{"formula": "Na2RaAs2", "sg": "I4/mmm, No. 139", "case": "P atom occupying an As lattice site (P_{As}), 1 of 18 replaced", "xc": "GGA-PBEsol", "energy of substitution [eV]": 0.16}
{"formula": "Co2AuS4", "sg": "I41/amd, No. 141", "case": "Mn atom occupying an Au lattice site (Mn_{Au}), 1 of 4 replaced", "xc": "MACE-MPA-0 (machine-learned potential)", "energy of substitution [eV]": -1.60}
{"formula": "D019 WCo3", "sg": "P63/mmc, No. 194", "case": "Ir atom occupying a W lattice site (Ir_{W}), 1 of 6 replaced", "xc": "SevenNet-l3i5 (machine-learned potential)", "energy of substitution [eV]": 0.73}
{"formula": "TiTaAl4", "sg": "Cmcm, No. 63", "case": "Sc atom occupying a Ti lattice site (Sc_{Ti}), 1 of 6 replaced", "xc": "LDA", "remark": "doubtful: it includes the strain energy of another functional's geometry", "energy of substitution [eV]": -0.14}
{"formula": "CdZnSiO4", "sg": "Cm, No. 8", "case": "In atom occupying a Zn lattice site (In_{Zn}) (3-fold site), 1 of 4 replaced", "xc": "GGA-PBEsol", "energy of substitution [eV]": 1.24}
{"formula": "Co2HfSi2", "sg": "I4/mmm, No. 139", "case": "Fe atom occupying a Si lattice site (Fe_{Si}), 1 of 10 replaced", "xc": "r²SCAN", "energy of substitution [eV]": 2.84}
{"formula": "Ni3InC", "sg": "R-3m, No. 166", "case": "Cl atom occupying a C lattice site (Cl_{C}), 1 of 7 replaced", "xc": "rev-vdW-DF2", "remark": "doubtful: it includes the strain energy of another functional's geometry", "energy of substitution [eV]": 1.20}
{"formula": "chalcopyrite AgGaSe2", "case": "Co atom occupying an Ag lattice site (Co_{Ag}), 1 of 8 replaced", "xc": "HSE", "remark": "doubtful: it includes the strain energy of another functional's geometry", "energy of substitution [eV]": 0.32}
{"formula": "CaZn", "sg": "R-3m, No. 166", "case": "Al atom occupying a Zn lattice site (Al_{Zn}), 1 of 14 replaced", "xc": "r²SCAN+rVV10", "remark": "doubtful: it includes the strain energy of another functional's geometry", "energy of substitution [eV]": -0.02}
{"formula": "Ti2Sn3Se10", "sg": "P-1, No. 2", "case": "Al atom occupying a Sn lattice site (Al_{Sn}) (site 2 of 2), 1 of 6 replaced", "xc": "HSE06+D3(BJ)", "remark": "doubtful: it includes the strain energy of another functional's geometry", "energy of substitution [eV]": -1.10}
{"formula": "MgPd2Cu", "sg": "P4/mmm", "case": "Pt substituting for Pd, 1 in 16", "xc": "r²SCAN", "energy of substitution [eV]": -0.21}
{"formula": "Y2Hf3Zn2", "sg": "R3m, No. 160", "case": "Ga atom occupying a Zn lattice site (Ga_{Zn}) (next to 4 Hf, 4 Y and 3 Zn), 1 of 8 replaced", "xc": "GGA-PBEsol", "energy of substitution [eV]": -0.46}
{"formula": "tetragonal BaO2", "sg": "I4/mmm, No. 139", "case": "Hf atom occupying a Ba lattice site (Hf_{Ba}), 1 of 16 replaced", "xc": "WC", "remark": "doubtful: it includes the strain energy of another functional's geometry", "energy of substitution [eV]": -1.29}
{"formula": "YZnSn", "sg": "P63/mmc, No. 194", "case": "Ca atom occupying an Y lattice site (Ca_{Y}) (next to 6 Zn), 1 of 12 replaced", "xc": "GGA-PBEsol", "remark": "doubtful", "energy of substitution [eV]": 0.53}
{"formula": "Ni5O8", "sg": "R-3m, No. 166", "case": "Cl atom occupying an O lattice site (Cl_{O}) (3-fold site), 1 of 16 replaced", "xc": "GGA-PBEsol", "remark": "doubtful: the cells may be in different spin or electronic states, so their differences needn't come from the stated change", "energy of substitution [eV]": 1.54}
{"formula": "TaW3S8", "sg": "Imm2", "case": "Cl substituting for S (site 4 of 4), 1 in 16", "xc": "r²SCAN+D3(BJ)", "energy of substitution [eV]": -0.26}
{"formula": "delafossite AgAlO2", "sg": "R-3m", "case": "Nb substituting for Al, 1 in 13", "xc": "PET-MAD-S 1.6+D3(BJ) (machine-learned potential)", "energy of substitution [eV]": 2.40}
{"formula": "WC-type ZrTe", "case": "Sr atom occupying a Zr lattice site (Sr_{Zr}), 1 of 18 replaced", "xc": "r²SCAN+SOC", "remark": "doubtful: it includes the strain energy of another functional's geometry", "energy of substitution [eV]": 0.44}
{"formula": "Ag3SbSe3", "sg": "R-3, No. 148", "case": "As atom occupying a Sb lattice site (As_{Sb}), 1 of 4 replaced", "xc": "HSE", "energy of substitution [eV]": 0.69}
{"formula": "La3CuSiS7", "sg": "P63, No. 173", "case": "Te atom occupying a S lattice site (Te_{S}) (site 2 of 3), 1 of 14 replaced", "xc": "SevenNet-l3i5 (machine-learned potential)", "energy of substitution [eV]": 1.39}
{"formula": "Zn4SSeTe2", "sg": "R3m", "case": "I substituting for Se (site 2 of 2), 1 in 6", "xc": "optPBE-vdW", "remark": "doubtful: it includes the strain energy of another functional's geometry", "energy of substitution [eV]": 1.17}
{"formula": "HgZn3Se4", "sg": "P3m1, No. 156", "case": "Ga atom occupying a Hg lattice site (Ga_{Hg}), 1 of 4 replaced", "xc": "HSE", "energy of substitution [eV]": 0.19}
{"formula": "In2AlBP4", "sg": "Amm2, No. 38", "case": "Ga atom occupying an Al lattice site (Ga_{Al}), 1 of 4 replaced", "xc": "GGA-PBEsol", "energy of substitution [eV]": 0.36}
{"formula": "In4P2AsSb", "sg": "Cm, No. 8", "case": "Ge atom occupying an As lattice site (Ge_{As}) (site 2 of 2), 1 of 6 replaced", "xc": "r²SCAN", "energy of substitution [eV]": 1.16}